Simulation summary

Al substituting for Ti at the Σ3 (112)[1-10] symmetric tilt grain boundary in rock-salt TiN (A = 0.88 nm² per solute) was studied in RPBE (remark: not checked against measurements), where its segregation energy from a substitutional site in bulk TiN (negative if bound) (most stable site) equals -0.09 eV.